Computed values

SrScPt2Ga2 in P-3m1 by r2SCAN+SOC -> mean density of states in a window of roughly ±0.2 eV centred on E_F 0.494 states/eV per atom
Br2HY in No. 160, H_i (q = 0) defect, 28 atoms/cell by r2SCAN -> net μ_spin per cell 1 Bohr magnetons, highest spin magnetic moment among all atomic sites 0.049 Bohr magnetons